First-principles data

At the GGA-PBEsol level, CuAgSbO3 (Pc) (on the lattice of CuAgBiO3) (remark: doubtful) shows a directionally averaged hole effective mass (harmonic mean) of 1.837 m_e.
At the r²SCAN level, orthorhombic CsRb3Na2Li2Te4 (No. 42) (remark: doubtful) shows a directionally averaged hole effective mass (harmonic mean) of 0.962 m_e.